Simulation summary

| Formula | Symmetry | System | Method | Energy in LDA above the mixture of its competing phases [meV per atom] |
|---|---|---|---|---|
| NaSrMg | P3m1 | compare: mixture | LDA against the same mixture | 25 |
| KMoO₃ (potassium molybdenum oxide) | Pm-3m | compare: mixture | LDA against the same mixture relaxed again | -99 |
| Si₁₃C₁₄P | R3 | compare: mixture | LDA against the same mixture relaxed again | 26 |
| LiMg3Ti2B12 | P6mm | compare: mixture | LDA against the same mixture relaxed again | 48 |
| Al4Si3O12 | I-42d | compare: mixture | LDA against the same mixture relaxed again | 10 |
| BeGa₂O₄ (beryllium gallium oxide) | P2₁/m | compare: mixture | LDA against the same mixture relaxed again | 72 |
| Sr-Mg-Cd compound SrMg₃Cd₂ | P6/mmm | compare: mixture | LDA against the same mixture relaxed again | 5 |
| Zr5TiN6 | P-3m1 | compare: mixture | LDA against the same mixture relaxed again | 28 |
| Rb₂NaBiF₆ (rubidium sodium bismuth fluoride) | P2₁/c | compare: mixture | LDA against the same mixture relaxed again | 24 |
| Co₂GaAs (cobalt gallium arsenide) | Pmm2 | compare: mixture | LDA against the same mixture relaxed again | -172 |
| GaFe₇Ba₈Si₄O₂₈ | P2 | compare: mixture | LDA against the same mixture relaxed again | 49 |
| Na-Li-Sn compound NaLi₂Sn | Fm-3m | compare: mixture | LDA against the same mixture relaxed again | 30 |
| LaNiC | P42/mmc | compare: mixture | LDA against the same mixture relaxed again | 33 |